According to PBEsol ΔSCF on r2SCAN+rVV10 geometries, a Hf atom (in Br2HHfO; bonded to O and 2 Br, and to 3 O of the surface) of the adsorbed product of the step O-HfBr3* + H2O → O-HfBr2(OH)* + HBr (earlier: HfBr4 binds at O-H and loses Br as HBr) on OH-terminated m-HfO$_2$($\bar{1}$11) (terminal OH: 2.3 nm⁻², bridging OH: 2.3 nm⁻²) (coverage = 0.76/nm2) (remark: its lab check passed, but had no case like this; the product may have lower forms; less sure for a transition metal in a compound) has a core-level Hf 4f7/2 binding-energy shift (relative to the substrate's own line) of 0.42 eV.